orthorhombic Ti3MoN2(100) (Imm2), slab thickness = 6.2 Å; DFT (LDA); DOS within ~0.2 eV of E_F: 0.808 states/eV per atom
InGaBi2 (R-3m); PW91; DOS within ~0.2 eV of E_F: 0.633 states/eV per atom; Fermi-surface average of v_F: 9.116 10⁵ m/s
hexagonal ScBC(11-20) (P6_3/mmc), slab thickness = 8.7 Å; DFT (r2SCAN); DOS within ~0.2 eV of E_F: 0.315 states/eV per atom
tetragonal RhCuAl4(100) (I422), slab thickness = 9.0 Å; DFT (PBEsol); DOS within ~0.2 eV of E_F: 0.393 states/eV per atom
fcc platinum(001), slab thickness = 15.6 Å; DFT (LDA) (remark: doubtful); DOS within ~0.2 eV of E_F: 1.843 states/eV per atom
ditantalum pentoxide (Ta2O5), (010) slab, around 13 angstroms thick, outermost oxygen swapped out for sulfur; DFT (PBEsol); DOS within ~0.2 eV of E_F: 0.286 states/eV per atom
tetragonal RhAl3(110) (P4/mmm), slab thickness = 10.1 Å; DFT (PBEsol); DOS within ~0.2 eV of E_F: 0.583 states/eV per atom
L10 MnGa; revPBE; DOS within ~0.2 eV of E_F: 0.469 states/eV per atom; Fermi-surface average of v_F: 5.251 10⁵ m/s; near-E_F spin polarization: -27.99 %; maximum atom-resolved spin moment: 2.563 Bohr magnetons
orthorhombic RhIrO4(010) (Cmmm), slab thickness = 12.7 Å; DFT (PBEsol); DOS within ~0.2 eV of E_F: 0.652 states/eV per atom
CuGaAl, (110) film, about 8 Å thick, with In for the outermost Al; DFT (PBE); DOS within ~0.2 eV of E_F: 0.433 states/eV per atom
CoFe (Pm-3m), (110) surface, 8.0 Å film; DFT (LDA); DOS within ~0.2 eV of E_F: 0.750 states/eV per atom; near-E_F spin polarization: -53.53 %; maximum atom-resolved spin moment: 2.809 Bohr magnetons
InP (P63/mmc), (10-10) surface, 13.4 Å film; DFT (LDA); DOS within ~0.2 eV of E_F: 0.507 states/eV per atom
orthorhombic IrNiGeSi(100) (Pmn2_1), slab thickness = 5.3 Å; DFT (PBE); DOS within ~0.2 eV of E_F: 0.496 states/eV per atom
cubic LiAg2Cd(110) (Fm-3m), slab thickness = 6.9 Å; DFT (r2SCAN) (remark: doubtful); DOS within ~0.2 eV of E_F: 0.356 states/eV per atom
rhombohedral GeIn2Te4 (R-3m), two-dimensional (2D) nanosheet, 2 layers thick; optB88-vdW; DOS within ~0.2 eV of E_F: 0.241 states/eV per atom
hexagonal NiSe (P63/mmc), (10-10) surface, 12.5 Å film; PW91; DOS within ~0.2 eV of E_F: 0.801 states/eV per atom
trigonal In3AsSb2(11-20) (P-3m1), slab thickness = 4.1 Å; PBEsol+D3(BJ) (remark: doubtful); DOS within ~0.2 eV of E_F: 0.092 states/eV per atom
monoclinic Li2ScAg2 (C2/m); revPBE; DOS within ~0.2 eV of E_F: 0.452 states/eV per atom
Hf3C2N (I4/mmm), (110) surface, 9.1 Å film; DFT (r2SCAN); DOS within ~0.2 eV of E_F: 0.178 states/eV per atom
NbZrS2Te2 (P2/m), sheet, 2 layers; r2SCAN+D3(BJ) (remark: doubtful: the k-mesh, or the interpolation on it, may be too coarse); DOS within ~0.2 eV of E_F: 0.556 states/eV per atom
marcasite iron ditelluride(001) (Pnnm), slab thickness = 5.8 Å; DFT (r2SCAN) (remark: doubtful); DOS within ~0.2 eV of E_F: 0.835 states/eV per atom
rock-salt yttrium monoarsenide(001) (Fm-3m), slab thickness = 14.6 Å; DFT (r2SCAN); DOS within ~0.2 eV of E_F: 0.056 states/eV per atom
NaCl-type scandium monosulphide(110), slab thickness = 5.5 Å; DFT (r2SCAN); DOS within ~0.2 eV of E_F: 0.577 states/eV per atom
cobalt metal (Co), (0001) slab, around 14 angstroms thick, outermost cobalt swapped out for iridium; LDA (VWN); DOS within ~0.2 eV of E_F: 1.100 states/eV per atom; near-E_F spin polarization: -22.67 %; maximum atom-resolved spin moment: 1.676 Bohr magnetons